Within optB88-vdW//rev-vdW-DF2, BH2OCH(CH2N(CH3)2)(CH3)* → dmap* + BH2* on Ni(111) (dmap: 1-dimethylamino-2-propoxide) (remark: the same calculation in rev-vdW-DF2 missed its lab check; a lower, chelated state may have been missed) is found to have a forward activation barrier from the adsorbed reactant of 1.02 eV.
the reaction Rh(EtCp)(chd)* → Rh(cyclo[C(CHCH3)CHCHCHCH])(chd)* + H* on Rh(211) precovered with 1.1 (EtCp) per nm² (1.78 nm² cell, chd: 1,3-cyclohexadiene) was studied in rev-vdW-DF2 (remark: this method missed its lab check on clean surfaces' barriers; an adsorbate's ring lies on the surface, and has nearly left its metal; DFT didn't follow the whole path), where its forward activation barrier from the adsorbed reactant equals 0.67 eV.
Within r²SCAN+rVV10//rev-vdW-DF2, the reaction CH3CH2C* → CH3CHC* + H* on Al/Cu-terminated θ-CuAl2(101) (remark: the same calculation in rev-vdW-DF2 missed its lab check) is found to have a forward activation barrier from the adsorbed reactant of 0.87 eV.
the reaction Si2H6* → SiH3SiH2* + H* on Si-terminated tetragonal MoSi2(112) precovered with 8.1 Cl per nm² (1.24 nm² cell) was studied in RPBE//rev-vdW-DF2 (remark: the surface itself rearranges; the layer has a lower arrangement that the search missed; the saddle has no imaginary mode on a rigid slab; the layer rearranges into a higher form than its reference, and a lower one may exist; may include a further rebuilding of the surface; the reactant is unbound in this method, so this means little), where its forward activation barrier from the adsorbed reactant equals 1.31 eV.
the elementary step MoCl4* → MoCl3* + Cl* on Al-covered Mo(321) with 5.4 preadsorbed Al atoms per nm² (slab cell with a surface area of 1.11 nm²) was studied in RPBE//rev-vdW-DF2 (remark: it may split as it lands), where its forward activation barrier from the adsorbed reactant equals 0.12 eV.
Within rev-vdW-DF2, the reaction CCCHCC* → CCCCC* + H* on Al/Co-terminated CoAl(110) precovered with 3.3 I per nm² (0.91 nm² cell) (remark: this method missed its lab check on clean surfaces' barriers) is found to have a forward activation barrier from the adsorbed reactant of 2.21 eV, a reverse barrier referenced to the products adsorbed separately of 1.58 eV and a change in apparent activation energy relative to the clean surface, both measured from the gas phase of 1.42 eV.
the reaction AlH3(N(CH3)3)* → AlH3* + N(CH3)3* on Ir(111) precovered with 3.1 acac per nm² (1.61 nm² cell, acac: acetylacetonate) was studied in rev-vdW-DF2 (remark: this method missed its lab check on clean surfaces' barriers; a bond is so stretched that an adsorbate may be little more than its pieces; the layer rearranges into a higher form than its reference, and a lower one may exist; an adsorbed state may be short-lived; it may split as it lands; the layer has a lower arrangement that the search missed; the barrier may be far too high, as the path may not begin at the reactant's lowest pose; the search may have missed a lower arrangement of the layer; only an estimate, as no saddle converged), where its forward activation barrier from the adsorbed reactant equals 1.56 eV.
the conversion of adsorbed Hf(NH2)Cl2 to adsorbed Hf(HCl)(NH)Cl on the Hf/N-terminated HfN(100) surface was studied in RPBE//rev-vdW-DF2 (remark: the path's real top is probably higher; only an estimate, as no saddle converged), where its forward activation barrier from the adsorbed reactant equals 1.95 eV.
Within optB88-vdW//rev-vdW-DF2, WO2(C2H5)Cl* → WO2Cl* + C2H5* on W(110) (remark: the same calculation in rev-vdW-DF2 missed its lab check) is found to have a forward activation barrier from the adsorbed reactant of 0.69 eV.
the reaction Ru(Me-amd)2(CO)2* → Ru(Me-amd)2(CO)* + CO* on Ru(0001) (Me-amd: N,N'-dimethylacetamidinate) was studied in rev-vdW-DF2 (remark: this method missed its lab check; the barrier may be far too high, as the path may not begin at the reactant's lowest pose), where its forward activation barrier from the adsorbed reactant equals 0.25 eV and its TS energy vs. gas-phase reactant equals -4.47 eV.
PtO(CH2CHCH2)* → PtO* + CH2CHCH2* on Pt(111) was studied in rev-vdW-DF2 (remark: this method missed its lab check; DFT didn't follow the whole path), where its forward activation barrier from the adsorbed reactant equals 0.50 eV.
Within RPBE//rev-vdW-DF2, transfer of CH2CHCH2 from adsorbed Co(CH2CHCH2) to the Co/Si-terminated CoSi2(110) surface, leaving Co* is found to have a forward activation barrier from the adsorbed reactant of 0.43 eV.
Within RPBE//rev-vdW-DF2, CCHCHCCHC* dissociation into CCHCHC* and CHC* on the Al/Ru-terminated RuAl(110) surface is found to have a forward activation barrier from the adsorbed reactant of 1.07 eV.
Within r²SCAN+rVV10//rev-vdW-DF2, the reaction SiH3CH3* → SiH2CH3* + H* on Co/Si-terminated CoSi(100) precovered with 4.3 PF3 per nm² (1.17 nm² cell) (remark: the same calculation in rev-vdW-DF2 missed its lab check on clean surfaces' barriers; the slab's lower magnetic state isn't used) is found to have a forward activation barrier from the adsorbed reactant of 0.17 eV, a reverse barrier referenced to the products adsorbed separately of 0.15 eV, a TS energy vs. gas-phase reactant of -1.14 eV and a change in apparent activation energy relative to the clean surface, both measured from the gas phase of 0.11 eV.
Within r²SCAN+rVV10//rev-vdW-DF2, the reaction Ni(dmap)2* → Ni(CH3N(CH3)CHCH(CH3)O)(dmap)* + H* on Ni/Si-terminated NiSi(111) precovered with 2.6 N(CH3)2 per nm² (1.54 nm² cell, dmap: 1-dimethylamino-2-propoxide) (remark: the same calculation in rev-vdW-DF2 missed its lab check on clean surfaces' barriers; the layer rearranges into a higher form than its reference, and a lower one may exist) is found to have a forward activation barrier from the adsorbed reactant of 2.19 eV.
the reaction Ta((CH3)3CN)(N(CH3)2)2* → Ta((CH3)3CN)(N(CH3)2)* + N(CH3)2* on N-terminated ε-TaN(10-11) was studied in RPBE//rev-vdW-DF2, where its forward activation barrier from the adsorbed reactant equals 0.65 eV.